Calculations on Co on La's site in hexagonal La2O3 in P-3m1 (charge +1, spin 5/2, about C3v symmetry, nucleus: La with 7 O at 2.32 to 2.72 Å, 3.35 Å from the atom with the most spin, mean of 3 alike) with DD-PBE0 on HSE06 geometries (remark: hardly checked against measurements for such a metal; the isotropic part lacks core polarization) yield an isotropic ¹³⁹La hyperfine coupling a of 8.20 MHz and an axial ¹³⁹La hyperfine coupling b (A∥ = a + 2b) of 1.99 MHz.